GGA-PBEsol predicts that Co₃Fe₂MnP₃ [Amm2, no. 38] has a net magnetic moment μ of 0.79 μB/atom.
PET-OMat-S (machine-learned potential) predicts that the Ge₂MgSc (0 1 0) surface [Amm2, no. 38] (8.1 Å film) has a γ_surf of 1.04 J m-2.
B3LYP predicts that pyrite-type RuS₂ [Pa3̄, no. 205] has a calculated max. energy gap near EF of 2.162 eV and a calculated HOMO-LUMO energy gap ΔEHL of 2.162 eV. Experimentally, it has a band gap of 1.3 eV.
PET-OMat-S+D3(BJ) (machine-learned potential) predicts that AlGaIn₂S₆ [R3, no. 146] has an elastic Debye temperature θD of 310.4 K.